First-principles data

Os4SeS7 in R3, #146
functional: r2SCAN meta-GGA
ΔH_f: -0.46 eV/atom

HfTh3O8 in P2_1/c, #14
functional: r2SCAN meta-GGA
ΔH_f: -4.07 eV/atom

Mo3B in Cmcm
functional: r2SCAN meta-GGA
ΔH_f: -0.18 eV/atom

Ga3Ir3Ni2 in R-3m, #166
functional: r2SCAN meta-GGA
ΔH_f: -0.34 eV/atom

GaCa5Rb9Br10F10 in I4, #79
functional: r²SCAN+rVV10
ΔH_f: -2.79 eV/atom

Zr6Y2SrN9 in P-3m1, #164
functional: r2SCAN meta-GGA
ΔH_f: -1.87 eV/atom

IrReHf2 in Amm2, #38
functional: r2SCAN meta-GGA
ΔH_f: -0.36 eV/atom

Li2NaSF in P6_3/mmc, #194
functional: r²SCAN+rVV10
ΔH_f: -2.08 eV/atom

Ga3NiScCa in I-4m2, #119
functional: r2SCAN meta-GGA
ΔH_f: -0.53 eV/atom

Rh2CuTe4 in Fd-3m, #227
functional: r²SCAN+rVV10
ΔH_f: -0.39 eV/atom

LaYB2O6 in Pmn2_1, #31
functional: r2SCAN meta-GGA
ΔH_f: -3.32 eV/atom

Ir2Os in P3_112, #151
functional: r²SCAN+rVV10
ΔH_f: 0.01 eV/atom

Ga3NiCa in I4mm, #107
functional: r2SCAN meta-GGA
ΔH_f: -0.48 eV/atom

Nb15O37 in C2, #5
functional: r2SCAN meta-GGA
ΔH_f: -2.88 eV/atom

Pt4IrCo4 in I4/mmm, #139
functional: r2SCAN meta-GGA
ΔH_f: -0.09 eV/atom

EuMg3(BF4)8 in P-1
functional: r²SCAN+rVV10
ΔH_f: -3.33 eV/atom

Li2BaSrP2 in Pnnm
functional: HSE06 hybrid DFT
ΔH_f: -1.06 eV/atom

Co3Fe3BaK in Amm2, #38
functional: r2SCAN meta-GGA
ΔH_f: 0.57 eV/atom

Pd7Mn2I in I4/mmm, #139
functional: r2SCAN meta-GGA
ΔH_f: -0.32 eV/atom

WNa5SbSe8 in C2, #5
functional: r²SCAN+rVV10
ΔH_f: -0.82 eV/atom

CsPS4 in C2221
functional: r²SCAN+rVV10
ΔH_f: -0.69 eV/atom

GeSiTe2Se2 in C2, #5
functional: r²SCAN+rVV10
ΔH_f: -0.21 eV/atom

Sc3C2 in Fddd, #70
functional: DFT (PBEsol)
ΔH_f: -0.50 eV/atom

C16H19 in P-1
functional: r²SCAN+rVV10
ΔH_f: -0.15 eV/atom